First-principles data

- bare Mo(110) as against amorphous SiO2 with 4.1 × 10¹⁴ OH/cm², initial uptake of bis(tert-butylimido)bis(dimethylamido)molybdenum after the inhibitor acetic acid (100 Pa; a full layer wherever it stays), precursor at 10 Pa: transition-state theory on optB88-vdW//r2SCAN+rVV10 (no better than guessing on published processes) (remark: r2SCAN+rVV10 missed its lab check on sticking probabilities; first steps on ideal surfaces, not a film's selectivity; one patch of a glass that a learned potential made; the slab has a lower form; this approach missed its lab check on selectivity; uptake on SiO2 is rough) log10[uptake rate on Mo(110) / uptake rate on SiO2] at 150 °C -10.8